DFT results

compound	space group	case	theory	remark	result
orthorhombic AuCu3O8	Amm2, orthorhombic	at 4 GPa	DFT (LDA)	-	density of states within about 0.4 eV of the Fermi energy 0.657 states/eV per atom
NaW3O9	P6/mmm	-	DFT (LDA)	-	density of states within about 0.4 eV of the Fermi energy 0.145 states/eV per atom
orthorhombic V3C2	Pnma, orthorhombic	-	DFT (LDA)	-	density of states within about 0.4 eV of the Fermi energy 0.624 states/eV per atom
W3NbS4Te4	Pm	-	DFT (r2SCAN)	-	density of states within about 0.4 eV of the Fermi energy 0.322 states/eV per atom
Nb8Ni2SiSb	P422	-	DFT (PBEsol)	-	density of states within about 0.4 eV of the Fermi energy 0.880 states/eV per atom
trigonal ordered PtSe1.25Te0.75	P3m1, trigonal	+1% uniaxial strain along [1-100]	PBE+D3(BJ)	-	density of states within about 0.4 eV of the Fermi energy 0.328 states/eV per atom; strain-induced change in total energy 0.805 meV per atom; uniaxial normal stress (compression negative) 1.246 GPa
VNbS4	Pmma	-	DFT (PBE)	-	density of states within about 0.4 eV of the Fermi energy 0.575 states/eV per atom; isotropic shear modulus μ (Hill approximation) 16.51 GPa; Young's modulus (Voigt–Reuss–Hill average) 42.29 GPa
Zr3Mo2CrN6	P3m1	-	PW91	not the ground state	density of states within about 0.4 eV of the Fermi energy 0.432 states/eV per atom; spin polarisation in the vicinity of the Fermi level 9.37 %; largest local magnetic moment (spin contribution) 2.191 Bohr magnetons